Pd3S4 in No. 227 by r2SCAN -> RMS Fermi velocity vF,rms 2.99 10⁵ m/s, a-axis plasma frequency 1.89 eV, plasma frequency ωp along b 1.89 eV, intraband plasma frequency for c-axis polarisation 1.89 eV
Ca3Au in Pm-3m by r2SCAN -> RMS Fermi velocity vF,rms 2.76 10⁵ m/s
D024 ZrPt3 in No. 194 by r2SCAN -> RMS Fermi velocity vF,rms 5.36 10⁵ m/s, a-axis plasma frequency 1.96 eV, plasma frequency ωp along b 1.96 eV, intraband plasma frequency for c-axis polarisation 2.61 eV
CaAu4Ge2 in No. 12 by r2SCAN -> RMS Fermi velocity vF,rms 8.68 10⁵ m/s, a-axis plasma frequency 4.97 eV, plasma frequency ωp along b 4.16 eV, intraband plasma frequency for c-axis polarisation 3.38 eV
Sc2Nb in No. 12 by r2SCAN -> RMS Fermi velocity vF,rms 2.42 10⁵ m/s, a-axis plasma frequency 1.90 eV, plasma frequency ωp along b 3.21 eV, intraband plasma frequency for c-axis polarisation 1.95 eV
CaGa4 in No. 139 by r2SCAN -> RMS Fermi velocity vF,rms 10.48 10⁵ m/s, a-axis plasma frequency 5.75 eV, plasma frequency ωp along b 5.75 eV, intraband plasma frequency for c-axis polarisation 2.94 eV
Hf2InN in No. 194 by r2SCAN -> RMS Fermi velocity vF,rms 5.57 10⁵ m/s, a-axis plasma frequency 4.21 eV, plasma frequency ωp along b 4.21 eV, intraband plasma frequency for c-axis polarisation 3.75 eV
zirconium monosulfide in No. 129 by r2SCAN -> RMS Fermi velocity vF,rms 6.13 10⁵ m/s
MgNb3N4 in No. 65 by r2SCAN -> RMS Fermi velocity vF,rms 6.20 10⁵ m/s, a-axis plasma frequency 4.59 eV, plasma frequency ωp along b 4.71 eV, intraband plasma frequency for c-axis polarisation 6.86 eV
Sc2AsTe in R-3m by r2SCAN -> RMS Fermi velocity vF,rms 5.01 10⁵ m/s, a-axis plasma frequency 4.18 eV, plasma frequency ωp along b 4.18 eV, intraband plasma frequency for c-axis polarisation 2.58 eV
Y2AgAl3 in Cm by r2SCAN -> RMS Fermi velocity vF,rms 4.47 10⁵ m/s, a-axis plasma frequency 3.31 eV, plasma frequency ωp along b 3.26 eV, intraband plasma frequency for c-axis polarisation 2.98 eV
WC-type hafnium monosulfide by r2SCAN -> RMS Fermi velocity vF,rms 3.44 10⁵ m/s, a-axis plasma frequency 0.93 eV, plasma frequency ωp along b 0.93 eV, intraband plasma frequency for c-axis polarisation 1.19 eV
Mg2Ni3Zn in P63/mmc by r2SCAN -> RMS Fermi velocity vF,rms 3.57 10⁵ m/s, a-axis plasma frequency 3.66 eV, plasma frequency ωp along b 3.66 eV, intraband plasma frequency for c-axis polarisation 5.06 eV
LiRu2Si in No. 225 by r2SCAN -> RMS Fermi velocity vF,rms 6.33 10⁵ m/s, a-axis plasma frequency 8.69 eV, plasma frequency ωp along b 8.69 eV, intraband plasma frequency for c-axis polarisation 8.69 eV
Rh2TiGe in I4/mmm by r2SCAN -> RMS Fermi velocity vF,rms 3.99 10⁵ m/s, a-axis plasma frequency 1.93 eV, plasma frequency ωp along b 1.93 eV, intraband plasma frequency for c-axis polarisation 4.28 eV
TaAu3 in No. 221 by r2SCAN -> RMS Fermi velocity vF,rms 2.03 10⁵ m/s, a-axis plasma frequency 2.46 eV, plasma frequency ωp along b 2.46 eV, intraband plasma frequency for c-axis polarisation 2.46 eV
Mo3S3Br in No. 148 by r2SCAN -> RMS Fermi velocity vF,rms 1.68 10⁵ m/s, a-axis plasma frequency 1.57 eV, plasma frequency ωp along b 1.57 eV, intraband plasma frequency for c-axis polarisation 1.43 eV
Pd4Al in No. 198 by r2SCAN -> RMS Fermi velocity vF,rms 4.35 10⁵ m/s, a-axis plasma frequency 3.50 eV, plasma frequency ωp along b 3.50 eV, intraband plasma frequency for c-axis polarisation 3.50 eV
HfTi3N4 in Pm-3m by r2SCAN -> RMS Fermi velocity vF,rms 7.18 10⁵ m/s, a-axis plasma frequency 7.35 eV, plasma frequency ωp along b 7.35 eV, intraband plasma frequency for c-axis polarisation 7.35 eV
Ta3Nb7 in No. 12 by r2SCAN -> RMS Fermi velocity vF,rms 5.12 10⁵ m/s, a-axis plasma frequency 7.20 eV, plasma frequency ωp along b 7.19 eV, intraband plasma frequency for c-axis polarisation 7.10 eV
Pd3Se4 in No. 227 by r2SCAN -> RMS Fermi velocity vF,rms 3.77 10⁵ m/s, a-axis plasma frequency 2.86 eV, plasma frequency ωp along b 2.86 eV, intraband plasma frequency for c-axis polarisation 2.86 eV
osmium monosilicide in No. 221 by r2SCAN -> RMS Fermi velocity vF,rms 11.81 10⁵ m/s, a-axis plasma frequency 6.18 eV, plasma frequency ωp along b 6.18 eV, intraband plasma frequency for c-axis polarisation 6.18 eV
ScZr3N4 in No. 221 by r2SCAN -> RMS Fermi velocity vF,rms 9.97 10⁵ m/s, a-axis plasma frequency 7.64 eV, plasma frequency ωp along b 7.64 eV, intraband plasma frequency for c-axis polarisation 7.64 eV
TaMo2B2 in P4/mbm by r2SCAN -> RMS Fermi velocity vF,rms 4.83 10⁵ m/s, a-axis plasma frequency 5.27 eV, plasma frequency ωp along b 5.27 eV, intraband plasma frequency for c-axis polarisation 4.55 eV